Computed values

At the DFT-r2SCAN level, the titanium bismuth iron oxide TiBiFe2O6 (space group C2/m) (remark: not the ground state) shows a net spin moment of 0.53 μ_B/atom.

According to DFT-PBEsol, MnCoNi2 (space group Pmmm) (+0.5% uniaxial strain along [001]) has a net spin moment of 0.00 μ_B/atom.